| crystal | functional | remark | result |
|---|---|---|---|
| isolated W adatom on a freestanding 2H-phase WS₂ monolayer biaxially stretched by 4% | rev-vdW-DF2 | the adatom has sunk in, nearly as a split interstitial; the same atoms are lower as another defect; not checked against measurements | defect formation energy in the neutral charge state, with the W chemical potential set by bcc W 5.12 eV; zero-charge formation energy in W-rich growth conditions 5.12 eV; zero-charge formation energy in S-rich growth conditions 7.47 eV |
| Nb substituting for W next to P substituting for Se in free-standing single-layer 2H-WSe₂ | r2SCAN+rVV10 | depends on the cell's size; a lower bound, as the guest's own compounds aren't counted; not checked against measurements | formation energy when neutral (W-rich, with Nb from bcc Nb and P from black P) -0.22 eV; formation energy when neutral (Se-rich, with Nb from bcc Nb and P from black P) -1.03 eV |
| a vacancy of Mo beside O on Te's site in free-standing monolayer 2H-MoTe2 | r2SCAN+rVV10 | a lower bound, as the guest's own compounds aren't counted; not checked against measurements | E_f (q = 0, Mo-rich, μ_O from O₂ gas) 1.38 eV; E_f (q = 0, Te-rich, μ_O from O₂ gas) 1.05 eV |
| free-standing single layer of 1T-ZrS₂ with one adsorbed antimony atom | HSE06 | not checked against measurements | neutral-state formation energy with the Sb chemical potential set to elemental solid Sb 1.93 eV |
| substitutional C at the S site in a freestanding 2H-MoS₂ monolayer under a compressive biaxial strain of 2% | rev-vdW-DF2 | not checked against measurements | formation energy when neutral (from graphite and α-S) 3.73 eV |